{"compound": "wurtzite AlN", "space_group": "P63mc", "system": "interstitial P, charge +5", "method": "r²SCAN", "remark": "its structure depends on the supercell's size", "distance between P and its 2 nearest N neighbours [angstrom]": 1.65, "P–N stretching force constant for the 2 nearest N neighbors [eV/Å²]": 18.2, "distance between P and its 3rd closest N neighbor [angstrom]": 1.66, "k_stretch(P–N) for the 3rd nearest N [eV/Å²]": 17.1, "4th shortest P–N interatomic distance [angstrom]": 1.69, "P–N stretching force constant for the 4th nearest N atom [eV/Å²]": 14.9}